DFT results

compound; space group; functional; result
AgCl6RuTl2; #12; r²SCAN+rVV10; "number of 6s electrons per thallium atom in filled states 2.0; band center ε_6s − E_VBM of occupied Tl states -4.20 eV; number of 6p electrons per thallium atom in filled states 0.7; number of 4d electrons per silver atom in filled states 9.9; band center ε_4d − E_VBM of occupied Ag states -2.67 eV; number of 4d electrons per ruthenium atom in filled states 6.6"
AlBa2LaTe5; #36; r²SCAN+rVV10; "average volume of barium atoms by Bader partitioning 28.7 Å3; average volume of lanthanum atoms by Bader partitioning 23.5 Å3; average volume of aluminum atoms by Bader partitioning 9.2 Å3; average volume of tellurium atoms by Bader partitioning 48.2 Å3"